{"compound": "InAl4BP6", "space_group": "Cm", "method": "GFN1-xTB (tight binding)", "volume [Å³ per atom]": 21}
{"compound": "Pd5AuSb (palladium gold antimonide)", "space_group": "P4/mmm", "method": "GGA-PBEsol", "formation energy [eV per atom]": -0.2}
{"compound": "Zr2WTi2C5 (zirconium tungsten titanium carbide)", "space_group": "R-3m", "system": "at 8 GPa", "method": "HSE12s", "theoretical band gap [eV]": 0.0}
{"compound": "Fe3Co intermetallic", "space_group": "Cmmm", "method": "GGA-PBEsol", "density of states within about 0.2 eV of the Fermi level [states/eV per atom]": 0.888, "mean Fermi velocity [10⁵ m/s]": 3.200, "spin polarisation near the Fermi level [%]": -5.15, "largest spin moment on one atom [μB]": 2.400, "magnetocrystalline anisotropy (positive for an easy axis) [meV/atom]": -0.054, "magnetocrystalline anisotropy per volume (positive for an easy axis) [MJ/m³]": -0.796}